When the (01-11) face of 1T-lithium vanadium disulfide (terminated by S over Li and V and, on the other side, terminated by S over V) is calculated with DFT-r2SCAN, the mean surface energy is 0.90 J/m² and the mean tensile surface stress averaged over directions is 0.5 N/m.
When zirconium-site rhodium in tetragonal zirconia is calculated with DD-RSH-CAM (remark: further charges may be stable), the zero phonon line (electron capture at charge 0) is 3.89 eV, the relaxation energy (electron capture at charge 0) is 0.99 eV, the mean phonon energy (electron capture at charge 0) is 80 meV, the lower bound on the Huang Rhys factor (electron capture at charge 0) is 12.3, the classical barrier to nonradiative capture (electron capture at charge 0) is 2.11 eV and the emission peak if radiative (electron capture at charge 0) is 2.90 eV.
We ran r2SCAN with HSE06 band edges on a copper antisite on the scandium site in hexagonal delafossite copper scandium oxide (remark: further charges may be stable) and found that its transition level above valence band (-1/-2) is 2.25 eV, its transition level below conduction band (-1/-2) is 1.41 eV, its transition level above valence band (-2/-4) is 3.15 eV and its transition level below conduction band (-2/-4) is 0.51 eV.
When Mg3(PO4)2·8H2O (C2/c) is calculated with r2SCAN+rVV10, the layer ionisation energy is 6.60 eV, the layer electron affinity is 1.02 eV, the layer thickness between outermost nuclei is 6.62 Å, the layer spacing in the crystal is 6.81 Å and the shortest contact between layers is 1.77 Å.
When the (11-22) face of SrSiTeO₆ (P312) (terminated by O over O) is calculated with DFT-r2SCAN, the filled surface states above valence top is 0.97 eV, the empty surface states below conduction bottom is 0.85 eV and the tensile surface stress averaged over directions is 1.1 N/m.
When the (100) face of thallium strontium manganese fluoride (Tl₄SrMn₃F₁₂) (Im-3m) (terminated by F over Tl₄F₂, from the bulk band edges) is calculated with DFT-HSE06, the electron affinity is 1.85 eV.
We ran DFT-HSE06 on a vacancy–calcium defect pair (V_Al–Ca_Al) in aluminum nitride (remark: Ca_Al–v_Al(+2) can rearrange into a lower defect; the host may rearrange around Ca_Al–v_Al(+2); Ca_Al–v_Al can rearrange into a lower defect) and found that its net spin moment (charge +2) is 2 μB.
When Zr on Hf's site next to a vacancy of O in monoclinic HfO2 (P21/c) is calculated with DFT-r2SCAN, the binding energy (positive if they attract) (Zr_Hf(0) + v_O(+2) → Zr_Hf–v_O(+2)) is 0.02 eV, the binding energy (positive if they attract) (Zr_Hf(0) + v_O(+1) → Zr_Hf–v_O(+1)) is 0.09 eV, the binding energy (positive if they attract) (Zr_Hf(0) + v_O(0) → Zr_Hf–v_O(0)) is 0.08 eV, the binding energy (positive if they attract) (Zr_Hf(0) + v_O(-1) → Zr_Hf–v_O(-1)) is 0.24 eV and the binding energy (positive if they attract) (Zr_Hf(-1) + v_O(-1) → Zr_Hf–v_O(-2)) is 0.22 eV.
We ran DFT-r2SCAN on the (100) surface of BaAl4S7 (Pmn21) (ending in half a plane of BaS over AlS2) and found that its surface energy is 0.65 J/m2.
When Ag on Cd's site in CdS (P63mc) (site 2b at 1/3 2/3 0.83) is calculated with DFT-HSE06 (remark: further charges may be stable), the transition level above valence band (0/-1) is 0.62 eV and the transition level below conduction band (0/-1) is 1.55 eV.
When Mg on Y's site in Ba2Y2O5 (C2/m) (in the growth that favours it most) is calculated with r2SCAN with HSE06 band edges, the formation energy with Fermi level in mid gap is 0.66 eV.
We ran DFT-r2SCAN on the (111) face of iron oxide (Fe₅O₈) (C2/m) (terminated by O over Fe₂O₂, O and Fe) and found that its surface energy is 0.86 J/m2.
We ran r2SCAN+rVV10 on the (111) face of TeSe₂ (C2/m) (terminated by TeSe₂ over TeSe₂) and found that its tensile surface stress averaged over directions is -0.3 N/m.
We ran r2SCAN with HSE06 band edges on oxygen-site nitrogen in BaPdP₂O₈ (C2/m) (8j site at (0.01, 0.26, 0.31), in equilibrium with the host's decomposition products) and found that its formation energy with Fermi level in mid gap is 5.01 eV.
We ran r2SCAN with HSE06 band edges on Al on Na's site in NaAlSiO4 (Pca21) (site 4a at 0.02 0.05 0) (remark: further charges may be stable) and found that its zero phonon line (hole capture at charge +1) is 4.37 eV, its relaxation energy (hole capture at charge +1) is 2.26 eV, its mean phonon energy (hole capture at charge +1) is 57 meV, its lower bound on the Huang Rhys factor (hole capture at charge +1) is 39.9, its classical barrier to nonradiative capture (hole capture at charge +1) is 0.49 eV and its emission peak if radiative (hole capture at charge +1) is 2.10 eV.
When the (001) face of copper gold selenide (CuAuSe₄) (P2₁/m) (terminated by Se over Cu) is calculated with DFT-r2SCAN, the tensile surface stress averaged over directions is -0.4 N/m.